First-principles data

Calculations on ThCr2Si2-type LaCo₂Si₂ with DFT-r2SCAN yield a bulk modulus of 110 GPa.
With DFT-r2SCAN, we obtain for YRh2Ge2 (I4/mmm) a density of 8.40 g/cc, a formation energy with respect to competing phases of -41 meV/atom, an E_coh of 5.51 eV/atom and a total DOS at the Fermi energy of 0.48 per eV per atom.